First-principles data

Electrons in Bi3O2Se3 (I4/mmm) was studied in r2SCAN + spin-orbit coupling (remark: The undoped crystal's own electrons and holes change the coefficient by 10 μV/K or more up to 10¹⁸ per cm³ at 300 K, up to 10¹⁹ at 600 K and up to 10²⁰ at 900 K, and the second set's often at heavier doping and lower temperature too. Those values hang on the gap, and on giving electrons and holes the same relaxation time. r2SCAN usually makes a gap too narrow), where its peak relaxation-time-normalized power factor at 300 K equals 9.3 ×10¹⁰ W/(m K² s), its peak relaxation-time-normalized power factor at 600 K equals 24 ×10¹⁰ W/(m K² s) and its peak relaxation-time-normalized power factor at 900 K equals 44 ×10¹⁰ W/(m K² s).
In the lab, Co0.25Pd0.75 (alloy, Fm-3m) shows a magnetic anisotropy constant of 0.07 MJ/m³ (perpendicular film anisotropy Ku = MsHk/2, 50 nm sputtered film on MgO seed, nominal composition, approximate). Within r2SCAN + spin-orbit coupling, CoPd3 (P4/mmm, #123) is found to have a magnetocrystalline anisotropy K of 1.29 MJ/m³, a magneto-crystalline anisotropy energy E_MCA of 0.45 meV per magnetic atom, an anisotropy field of 5.2 T, a magnetic hardness parameter of 2.03 and an upper limit of the energy product of 78 kJ/m³.